Calculated properties

Q: What does ωB97M-V//ωB97X-D3(BJ) give for the gas-phase dissociation Ta(OMe)3 → Ta(OMe)2 + OCH3 (remark: not checked against measurements; a ground state's spin is unsure)?
A: The bond dissociation energy at 0 K is 4.69 eV.